{"compound": "Ru2Al3", "space_group": "I4/mmm", "system": "Re migration by the vacancy mechanism, on Al's site, paired with a vacancy of Al", "method": "RPBE on r2SCAN geometries", "remark": "not checked against measurements; activation energies built on it missed their lab check", "barrier to migration parallel to the (001) plane [eV]": 1.07, "upper-bound activation energy for migration in three dimensions [eV]": 3.60, "energy of the highest solute–vacancy exchange transition state above the lowest-energy solute–vacancy pair [eV]": 1.07}
{"compound": "NbN (niobium mononitride)", "space_group": "P6̄m2", "system": "bismuth diffusion via vacancies, replacing nitrogen, with a nitrogen-site vacancy as its partner", "method": "optB86b-vdW on r2SCAN geometries", "remark": "not checked against measurements; an upper bound; activation energies built on it missed their lab check", "barrier to migration parallel to the (001) plane [eV]": 3.82, "upper-bound activation energy for migration in three dimensions [eV]": 4.64, "energy of the highest solute–vacancy exchange transition state above the lowest-energy solute–vacancy pair [eV]": 3.15}
{"compound": "ZrSi₂ (zirconium disilicide)", "space_group": "Cmcm", "system": "nickel diffusion via vacancies, replacing Si, paired with a vacancy on the Si sublattice, axis lengths c < a < b", "method": "optB86b-vdW on r2SCAN geometries", "remark": "not checked against measurements; activation energies built on it missed their lab check", "energy barrier for migration parallel to [001] [eV]": 0.92, "upper limit of the migration energy within the (010) plane [eV]": 1.05, "upper-bound activation energy for migration in three dimensions [eV]": 1.73, "energy of the highest solute–vacancy exchange transition state above the lowest-energy solute–vacancy pair [eV]": 0.89}
{"compound": "Os (osmium)", "space_group": "P6₃/mmc", "system": "yttrium diffusion via vacancies, replacing osmium, with an osmium-site vacancy as its partner", "method": "RPBE on r2SCAN geometries", "remark": "not checked against measurements", "barrier to migration parallel to the (001) plane [eV]": 2.88, "upper-bound activation energy for migration in three dimensions [eV]": 3.05, "energy of the highest solute–vacancy exchange transition state above the lowest-energy solute–vacancy pair [eV]": 0.78, "vacancy–solute binding energy, positive for attraction [eV]": 0.92}
{"compound": "Nb₂N (diniobium nitride)", "space_group": "P3̄1m", "system": "tantalum diffusion via vacancies, replacing niobium, with a niobium-site vacancy as its partner", "method": "RPBE on r2SCAN geometries", "remark": "not checked against measurements; activation energies built on it missed their lab check", "barrier to migration parallel to the (001) plane [eV]": 3.30, "upper-bound activation energy for migration in three dimensions [eV]": 3.99, "energy of the highest solute–vacancy exchange transition state above the lowest-energy solute–vacancy pair [eV]": 3.30}
{"compound": "diffusion of the interstitial O along the (101)[010] symmetric tilt grain boundary in θ-CuAl2", "method": "PBEsol", "remark": "not checked against measurements; a lower structure of the clean boundary exists", "migration activation energy E_a,m parallel to [010] [eV]": 2.03, "migration activation energy E_a,m parallel to [1̄01] [eV]": 2.03, "lowest-direction migration energy relative to bulk [eV]": 0.85, "migration barrier in the easiest direction minus the bulk's, plus the segregation energy [eV]": 0.34}
{"compound": "α-quartz GeO2", "space_group": "P3121", "system": "C migration by the vacancy mechanism, path: the lowest for long-range travel, on O's site, paired with a vacancy of O, charge 0", "method": "r²SCAN", "remark": "not checked against measurements", "E_mig [eV]": 2.63}
{"compound": "RuSi (ruthenium monosilicide)", "space_group": "Pm3̄m", "system": "iron diffusion via vacancies, replacing silicon, with a silicon-site vacancy as its partner", "method": "optB86b-vdW on r2SCAN geometries", "remark": "not checked against measurements; activation energies built on it missed their lab check", "3D migration barrier [eV]": 2.89, "energy of the highest solute–vacancy exchange transition state above the lowest-energy solute–vacancy pair [eV]": 2.89}
{"compound": "Zr (zirconium)", "space_group": "P6₃/mmc", "system": "palladium diffusion via vacancies, replacing zirconium, with a zirconium-site vacancy as its partner", "method": "optB86b-vdW on r2SCAN geometries", "remark": "not checked against measurements", "barrier to migration parallel to the (001) plane [eV]": 0.83, "upper-bound activation energy for migration in three dimensions [eV]": 0.83, "energy of the highest solute–vacancy exchange transition state above the lowest-energy solute–vacancy pair [eV]": 0.83, "vacancy–solute binding energy, positive for attraction [eV]": 0.12}
{"compound": "TiC (titanium monocarbide)", "space_group": "Fm3̄m", "system": "interstitial tin diffusion", "method": "r²SCAN", "remark": "not checked against measurements", "3D migration barrier [eV]": 4.56, "transition-state solution energy of Sn, highest saddle, vs. elemental bulk Sn [eV]": 14.16, "energy of the true interstitial relative to the lowest-energy configuration, in which it occupies a host site [eV]": 3.05, "diffusion barrier between interstitial sites, excluding paths that rest on a host atom's site [eV]": 1.51}
{"compound": "IrSi (iridium monosilicide)", "space_group": "Pnma", "system": "interstitial aluminum diffusion, cell setting with b < a < c", "method": "RPBE on r2SCAN geometries", "remark": "not checked against measurements", "energy barrier for migration parallel to [010] [eV]": 0.48, "barrier to migration parallel to the (100) plane [eV]": 0.76, "3D migration barrier [eV]": 1.34, "transition-state solution energy of Al, highest saddle, vs. elemental bulk Al [eV]": 1.66}
{"compound": "V2AlC", "space_group": "P63/mmc", "system": "Mn migration by the vacancy mechanism, on Al's site, paired with a vacancy of Al", "method": "RPBE on r2SCAN geometries", "remark": "not checked against measurements; activation energies built on it missed their lab check", "barrier to migration parallel to the (001) plane [eV]": 0.87, "energy of the highest solute–vacancy exchange transition state above the lowest-energy solute–vacancy pair [eV]": 0.87}
{"compound": "diffusion of the interstitial Cu along the Σ17 (410)[001] symmetric tilt grain boundary in rock-salt TiN", "method": "PBEsol", "remark": "not checked against measurements", "migration activation energy E_a,m parallel to [001] [eV]": 0.61}
{"compound": "Mo3Si", "space_group": "Pm-3n", "system": "Nb migration by the interstitial mechanism", "method": "RPBE on r2SCAN geometries", "remark": "not checked against measurements", "3D migration barrier [eV]": 1.56, "transition-state solution energy of Nb, highest saddle, vs. elemental bulk Nb [eV]": 8.39, "energy of the true interstitial relative to the lowest-energy configuration, in which it occupies a host site [eV]": 1.05, "diffusion barrier between interstitial sites, excluding paths that rest on a host atom's site [eV]": 0.95}
{"compound": "HfC (hafnium monocarbide)", "space_group": "Fm3̄m", "system": "interstitial nickel diffusion", "method": "optB86b-vdW on r2SCAN geometries", "remark": "not checked against measurements", "3D migration barrier [eV]": 1.17, "transition-state solution energy of Ni, highest saddle, vs. elemental bulk Ni [eV]": 6.14}
{"compound": "Ni3Si", "space_group": "Pm-3m", "system": "Mn migration by the vacancy mechanism, on Ni's site, paired with a vacancy of Ni", "method": "PBEsol on r2SCAN geometries", "remark": "not checked against measurements; an upper bound; activation energies built on it missed their lab check", "3D migration barrier [eV]": 1.13, "energy of the highest solute–vacancy exchange transition state above the lowest-energy solute–vacancy pair [eV]": 0.80}